Formula & Symmetry & Case & Functional & Remark & Result \\
\hline
Mg2GeZnO4 & Pmm2 & - & r2SCAN meta-GGA & - & wavenumber of the lowest-lying optical phonon at the Brillouin zone centre (negative if imaginary) -262.4 1/cm; orientationally averaged electronic relative permittivity εr,∞ 4.908; long-wavelength refractive index n∞ averaged over polarisation directions 2.215 \\
CaInGe & P63/mmc & - & r2SCAN meta-GGA & - & wavenumber of the lowest-lying optical phonon at the Brillouin zone centre (negative if imaginary) -73.65 1/cm \\
Ga3Al2P2Sb3 & R3m & - & GGA-PBEsol & - & wavenumber of the lowest-lying optical phonon at the Brillouin zone centre (negative if imaginary) 35.64 1/cm; directionally averaged lattice thermal conductivity κL at 300 K 14.68 W/(m K); in-plane (⊥ c) lattice thermal conductivity at 300 K 17.43 W/(m K); average lattice thermal conductivity of the isotopically pure crystal at 300 K 14.92 W/(m K) \\
NbMoB2 & Pmc21 & - & PET-OMat-S (machine-learned potential) & - & wavenumber of the lowest-lying optical phonon at the Brillouin zone centre (negative if imaginary) 172.3 1/cm \\
SbAlF6 & R-3 & on the lattice of IrAlF6 & PET-OMat-S (machine-learned potential) & - & wavenumber of the lowest-lying optical phonon at the Brillouin zone centre (negative if imaginary) 119.5 1/cm \\
Sc2Ti4C3 & C2/m & - & GGA-PBEsol & - & wavenumber of the lowest-lying optical phonon at the Brillouin zone centre (negative if imaginary) 172.4 1/cm \\
CoGe2 & Cmce & +5.4% shear strain between [001] and [100] & GGA-PBEsol & - & wavenumber of the lowest-lying optical phonon at the Brillouin zone centre (negative if imaginary) 107.0 1/cm \\
Ba2SnPbO6 & C2/m & +2% uniaxial strain along [100] & MACE-MPA-0 (machine-learned potential) & - & wavenumber of the lowest-lying optical phonon at the Brillouin zone centre (negative if imaginary) 14.68 1/cm \\
Bi2Si2O7 & C2/m & at 3 GPa & r2SCAN meta-GGA & - & wavenumber of the lowest-lying optical phonon at the Brillouin zone centre (negative if imaginary) 59.61 1/cm; orientationally averaged electronic relative permittivity εr,∞ 3.994; long-wavelength refractive index n∞ averaged over polarisation directions 1.998 \\
RhPt2Sn & P4/mmm & +1.2% uniaxial strain along [110] & PET-OMat-S (machine-learned potential) & - & wavenumber of the lowest-lying optical phonon at the Brillouin zone centre (negative if imaginary) 87.55 1/cm \\
Ni2B & I4/mcm & +2.4% uniaxial strain along [001], other dimensions held & GGA-PBEsol & - & wavenumber of the lowest-lying optical phonon at the Brillouin zone centre (negative if imaginary) 137.8 1/cm \\
LaCaNi4In2 & P-6m2 & - & HSE06 hybrid DFT & - & wavenumber of the lowest-lying optical phonon at the Brillouin zone centre (negative if imaginary) 47.92 1/cm \\
Ru2PtPd & P4/mmm & - & HSE06 hybrid DFT & - & wavenumber of the lowest-lying optical phonon at the Brillouin zone centre (negative if imaginary) 122.1 1/cm \\
LaGaF6 & R-3 & - & GGA-PBEsol & - & wavenumber of the lowest-lying optical phonon at the Brillouin zone centre (negative if imaginary) 46.24 1/cm; orientationally averaged electronic relative permittivity εr,∞ 2.133; long-wavelength refractive index n∞ averaged over polarisation directions 1.461; birefringence Δn (ne − no) 0.003 \\
Ba3SrAg4Te6 & Cm & - & r2SCAN meta-GGA & - & wavenumber of the lowest-lying optical phonon at the Brillouin zone centre (negative if imaginary) 29.72 1/cm \\
CsK2InCl6 & R3 & +2% biaxial strain in the (0001) plane & r2SCAN meta-GGA & - & wavenumber of the lowest-lying optical phonon at the Brillouin zone centre (negative if imaginary) 39.62 1/cm; orientationally averaged electronic relative permittivity εr,∞ 2.389; long-wavelength refractive index n∞ averaged over polarisation directions 1.546; birefringence Δn (ne − no) -0.009 \\
MnFe5 & F-43m & at 5 GPa & HISS & doubtful: the run may have ended in a false, metastable or unconverged electronic or spin state & wavenumber of the lowest-lying optical phonon at the Brillouin zone centre (negative if imaginary) -371.7 1/cm \\
AgF2 & P21/c & +1% biaxial strain in the (001) plane, other dimensions held & PET-OMat-S (machine-learned potential) & - & wavenumber of the lowest-lying optical phonon at the Brillouin zone centre (negative if imaginary) 58.37 1/cm \\
MoPt2Au & P4/mmm & on the lattice of MoPt2Cu & SevenNet-l3i5 (machine-learned potential) & - & wavenumber of the lowest-lying optical phonon at the Brillouin zone centre (negative if imaginary) 80.73 1/cm \\
Zr2AgAl & P4/mmm & +0.5% uniaxial strain along [110] & PET-OMAD-S (machine-learned potential) & - & wavenumber of the lowest-lying optical phonon at the Brillouin zone centre (negative if imaginary) 102.5 1/cm \\
KrH2 & P42/mnm & - & r²SCAN+rVV10 & doubtful & wavenumber of the lowest-lying optical phonon at the Brillouin zone centre (negative if imaginary) -44.97 1/cm \\
Ca2MgN2 & C2/m & -1% biaxial strain in the (001) plane & r2SCAN meta-GGA & - & wavenumber of the lowest-lying optical phonon at the Brillouin zone centre (negative if imaginary) 147.5 1/cm \\
InAl3P3As & Pmm2 & +0.75% biaxial strain in the (001) plane & r2SCAN meta-GGA & - & wavenumber of the lowest-lying optical phonon at the Brillouin zone centre (negative if imaginary) 76.30 1/cm; orientationally averaged electronic relative permittivity εr,∞ 8.070; long-wavelength refractive index n∞ averaged over polarisation directions 2.841 \\
base-centered orthorhombic (BCO) NiTi & - & - & DFT-LDA & - & wavenumber of the lowest-lying optical phonon at the Brillouin zone centre (negative if imaginary) 156.2 1/cm \\